Calculated properties

According to r²SCAN on r²SCAN+rVV10 geometries, a surface O atom (bonded to H and 2 Al, and to Al of the adsorbate; donating 2 H bonds to O; level with the adsorbate-free surface's top heavy atom; one of 2 alike) beside the adsorbed product of the step O-AlMe(OiPr)* + H2O → O-Al(OH)(OiPr)* + CH4 (earlier: AlMe2(OiPr) monomer binds at O-H and loses Me as CH4) on hydroxyl-terminated α-Al2O3(0001) at a bridging OH coverage of 15.3 nm⁻² (coverage 0.73 per nm²) (remark: the product may have lower forms) has a Q_Bader of O (ground state) of -1.53 e, a final-state Bader charge of O, including the core-hole charge of -1.10 e and a spread of the O 1s initial-state shifts across like atoms (highest minus lowest) of 0.33 eV.

According to r²SCAN on r²SCAN+rVV10 geometries, a surface O atom (bonded to 2 Si; 1.9 Å below the surface's top heavy atom; one of 20 alike) of α-cristobalite SiO2(101) with 4.9 NH2 per nm² (remark: one of several forms of this termination; the surface is metastable, as it has a lower form) has a Q_Bader of O (ground state) of -1.63 e, a final-state Bader charge of O, including the core-hole charge of -0.91 e and a spread of the O 1s initial-state shifts across like atoms (highest minus lowest) of 0.10 eV.

According to r²SCAN on r²SCAN+rVV10 geometries, a surface O atom (bonded to 2 Hf, and to B of the adsorbate; 1.8 Å below the adsorbate-free surface's top heavy atom) beside intact adsorbed BF3 on amorphous HfO2 with 6.7 OH groups/nm² (coverage 0.84 per nm²) (remark: one small patch, and a learned potential made the glass; a bond of the surface opens) has a Q_Bader of O (ground state) of -1.47 e and a final-state Bader charge of O, including the core-hole charge of -0.85 e.

At the r²SCAN on r²SCAN+rVV10 geometries level, an O atom (bonded to O and Ga of the surface) of adsorbed atomic O on amorphous InGaZnO4 with 6.9 OH groups/nm² (coverage 0.86 per nm²) (remark: one small patch, and a learned potential made the glass; the surface is metastable, as it has a lower form; a bond of the surface opens) shows a Q_Bader of O (ground state) of -0.64 e.

At the r2SCAN meta-GGA level, substitutional Au on the In site in bixbyite In2O3 (charge +2, on the In site with 6 O at 2.18 Å) shows a 6-atom average of the O net atomic charge (Bader) at 2.0 Å from the defect center of -1.06 e, a 6-atom average of the In net atomic charge (Bader) at 3.4 Å from the defect center of 1.93 e and a 3-atom average of the In net atomic charge (Bader) at 3.9 Å from the defect center of 1.93 e.

At the r2SCAN meta-GGA level, an O atom (bonded to 1 Hf at 2.08 Å and 3 Mo at 2.11 to 2.34 Å; 1.4 Å outside the electrode's outer plane) in a stack of monoclinic HfO2(010) between Mo(110) electrodes with 5.6 more O per nm² (remark: one small model of the interface) shows a topological (Bader) charge of O in the ground state of -1.27 e.

According to r2SCAN meta-GGA, a H interstitial defect in rutile GeO2 (charge +1) has a Bader partial charge q on one oxygen atom lying 1.0 Å from the defect center of -1.30 e, a Bader partial charge q on one oxygen atom lying 1.9 Å from the defect center of -1.30 e, a 2-atom average of the O net atomic charge (Bader) at 2.1 Å from the defect center of -1.30 e, a Bader partial charge q on one germanium atom lying 2.3 Å from the defect center of 2.57 e, a 2-atom average of the O net atomic charge (Bader) at 2.3 Å from the defect center of -1.29 e and a 2-atom average of the Ge net atomic charge (Bader) at 2.4 Å from the defect center of 2.58 e.

At the r²SCAN on r²SCAN+rVV10 geometries level, a surface O atom (bonded to 3 Zr, and to Ru of the adsorbate; 1.0 Å below the adsorbate-free surface's top heavy atom) beside intact adsorbed RuO4 on hydroxylated monoclinic ZrO2(-111), with 4.5 bridging OH per nm² (coverage 0.75 per nm²) (remark: a bond of the surface opens) shows a Q_Bader of O (ground state) of -1.16 e and a final-state Bader charge of O, including the core-hole charge of -0.80 e.